Computed values

CdCuAgSiTe4 in I-4 / HSE / calculated minimum direct energy gap 1.16 eV
TaMnLaSrO6 in Pc / r2SCAN+U / calculated minimum direct energy gap 3.06 eV